First-principles data

Cu₃RhCo₂Al₆ intermetallic (Cmmm, no. 65) | DFT-PBEsol | ΔHf -0.5 eV per atom
cadmium zinc oxide (CdZnO₂) (P3m1, no. 156), N_O (next to 4 Zn), 1 in 16 | DFT (r2SCAN) | lattice constant a 3.388 Å | length of lattice vector c 11.31 Å | ⟨d⟩ from the doped site to its 4 NNs 1.985 Å | ΔV/V (per-atom volumes) -0.088 %
scandium indium nitride (Sc₅InN₆) (Cmmm, no. 65), (010)-oriented surface, 13.7 Å film | DFT-PBE | electron affinity χ 3.5 eV
alpha-cobalt (P6₃/mmc, no. 194), Zn_Co, 2.78% Zn | DFT-PBEsol | lattice constant a 2.461 Å | length of lattice vector c 3.980 Å | ⟨d⟩ from the doped site to its 12 NNs 2.484 Å | ΔV/V (per-atom volumes) 0.576 %